First-principles data

crystal	symmetry	case	functional	remark	result
SbTe5	P2/m, monoclinic	(001) plane strained biaxially by +3%	DFT-HSE06	-	volume 33.2 Å³/atom
Hf2MoAg	P4/mmm, tetragonal	-	DFT-PBEsol	-	bulk modulus 142 GPa
Ca2Au3Si	R-3m, rhombohedral	-	DFT-PBEsol	without LO-TO splitting	top optical phonon 247 cm-1
Cs2KIn2I5	C2/m, monoclinic	-	DFT (LDA)	-	longitudinal speed of sound in a polycrystal 2.350 km/s; transverse speed of sound in a polycrystal 1.191 km/s; elastic Debye temperature 112.8 K
Sc2InGaN4	Cmmm, orthorhombic	-	WC	doubtful: it includes the strain energy of another functional's geometry	energy of formation -1.17 eV/atom
AlNbO4	Cmmm, orthorhombic	(100) plane strained biaxially by -1%	DFT-HSE06	-	volume 10.0 Å³/atom
CoPt3Si8	Pm-3m	-	DFT-PBEsol	without LO-TO splitting	top optical phonon 430 cm-1
Y4VP2Se	P2/m	-	DFT-PBEsol	-	net moment 0.48 μB/atom
EuNi2Si2	I4/mmm, tetragonal	-	DFT-HSE06	-	net moment 0.00 μB/atom
BeCdZn2S4	R3m, rhombohedral	-	DFT-HSE06	doubtful: it includes the strain energy of another functional's geometry	energy of formation -0.90 eV/atom
NaLiCdTiO4	I-4, tetragonal	(001) plane strained biaxially by -1.5%	DFT-r2SCAN	-	lattice constant a 4.934 Å; lattice constant c 8.733 Å; density 3.972 g/cm³; mean distance to the nearest neighbour 1.947 Å; shortest distance from Li to its first shell of neighbours 1.998 Å; longest distance from Li to its first shell of neighbours 1.998 Å
elpasolite-type Cs2NaAlF6	-	+2% equibiaxial strain in (001), other strain components zero	DFT-PBEsol	-	calculated band gap 6.70 eV